Simulation summary

Q: What does AM05 give for a neutral Sb-on-In antisite (site 5 of 5) in In5Al3As6Sb2 (P1) (32-atom cell, from the pure elements) (remark: doubtful: it includes the strain energy of another functional's geometry)?
A: The defect formation energy is 1.67 eV.

Task: estimate the DFT-PBEsol result for a neutral B monovacancy in rhombohedral potassium metaborate (No. 167) (vs. pure elements, 48 atoms/cell).
Answer: defect formation energy 8.48 eV

Q: What does PBEsol+D3(BJ) give for neutral interstitial S in trigonal BeCdSSe (No. 156) (vs. pure elements, 36 atoms/cell) (remark: doubtful: it includes the strain energy of another functional's geometry)?
A: The defect formation energy is -0.49 eV.

Q: What does DFT (LDA) give for neutral interstitial O in tetragonal BaYSe2F (No. 123) (vs. pure elements, 30 atoms/cell) (remark: doubtful: it includes the strain energy of another functional's geometry)?
A: The defect formation energy is -2.03 eV.

Q: What does MACE-MPA-0 (machine-learned potential) give for a neutral Hf vacancy (next to 1 S and 5 Se) in Hf3VS2Se6 (Cm) (36-atom cell, from the pure elements) (remark: doubtful: it includes the strain energy of another functional's geometry)?
A: The defect formation energy is 6.73 eV.

Q: What does rVV10 give for a neutral Ga monovacancy (site 3 of 8) in trigonal Ga8TeSe6S (No. 156) (vs. pure elements, 48 atoms/cell)?
A: The defect formation energy is 1.24 eV.

Task: estimate the hybrid DFT (HSE06) result for neutral interstitial S in rhombohedral Mg2STe (No. 160) (vs. pure elements, 64 atoms/cell) (remark: doubtful: it includes the strain energy of another functional's geometry).
Answer: defect formation energy 0.51 eV

Q: What does DFT (r2SCAN) give for a neutral Tl-on-Sn antisite defect in orthorhombic Tl2Cu2SnSe4 (No. 42) (vs. pure elements, 36 atoms/cell)?
A: The defect formation energy is 0.76 eV.